DFT results

Within HSE06, the oxygen self-interstitial in monoclinic O$_{2}$Zr (P2$_{1}$/c) (charge +1, spin 1/2, about C1 symmetry, nucleus: Zr with 8 O at 2.10 to 2.30 Å, 2.19 Å from the atom with the most spin) (remark: this charge is never the stable one; the isotropic part is numerically unsure by about 3 MHz; the isotropic part lacks core polarization) is found to have an a$_{iso}$(⁹¹Zr) of 9.19 MHz. A lanthanum substitutional on hafnium in HfO$_{4}$Zr (Pc) (polar orthorhombic phase, Hf and Zr in alternate (001) planes, charge 0, spin 1/2, about C1 symmetry, nucleus: Zr with 7 O at 2.03 to 2.27 Å, 2.27 Å from the atom with the most spin) was studied in DD-PBE0 on HSE06 geometries (remark: a lower, rearranged state exists; the defect's images may have set the spin's place; the isotropic part is numerically unsure by about 3 MHz; the isotropic part lacks core polarization), where its a$_{iso}$(⁹¹Zr) equals 4.22 MHz.